formula; space group; system; theory; remark; γ_surf [J/m^2]
CrIr4; I4/m; (001) surface, 3.8 Å film; r²SCAN+rVV10; doubtful: it includes the strain energy of another functional's geometry; 3.24
Sc2Ir6B; Fm-3m; (111) surface, 18.4 Å film; PET-OMAD-S (machine-learned potential); -; 2.39
tetragonal TaNb₂O₆ (100) surface; P4₂/mnm, #136; 9.8 Å film; r2SCAN; -; 1.09
orthorhombic VPd₅ (010) surface; Cmmm, #65; 11.4 Å film; r2SCAN; -; 1.50
CoPt2Ni2Si4; P3m1; (11-20) surface, 3.9 Å film; LDA; doubtful: it includes the strain energy of another functional's geometry; 1.81
orthorhombic CaHOF (100) surface; Pmn2₁, #31; 7.0 Å film; LDA; doubtful: it includes the strain energy of another functional's geometry; 0.98
tetragonal CrRh (110) surface; P4/mmm, #123; 7.4 Å film; HSE06; doubtful: it includes the strain energy of another functional's geometry; -0.76
hexagonal WN₂ (tungsten dinitride); P6₄22, #181; (112̄0) surface, 12.6 Å film; PBEsol; -; 2.59
Ga2Al2PSb3; Cm; (010) surface, 6.3 Å film; PBEsol; -; 0.64
Hf2MoSi2; P4/mbm; (100) surface, 6.6 Å film; PET-OMAD-S (machine-learned potential); -; 2.57
orthorhombic Ti₃Pt₂NiGe₃ (010) surface; Imm2, #44; 12.3 Å film; PBEsol; -; 2.13
trigonal IrCu₂ (0001) surface; P3̄m1, #164; 6.3 Å film; PET-OMat-S (machine-learned potential); -; 1.78
monoclinic ZrTiN (010) surface; C2/m, #12; 4.7 Å film; PBEsol; -; 2.34
hexagonal ordered MnCoSi₀.₅Ge₀.₅ (112̄0) surface; P6̄m2, #187; 4.0 Å film; HSE06; doubtful: it includes the strain energy of another functional's geometry; 1.26
orthorhombic Ti₂NbB₄ (100) surface; Immm, #71; 7.6 Å film; HSE06; doubtful: it includes the strain energy of another functional's geometry; 3.68
Ti2Se3; P21/m; (010) surface, 3.5 Å film; GAM; doubtful: it includes the strain energy of another functional's geometry; 0.18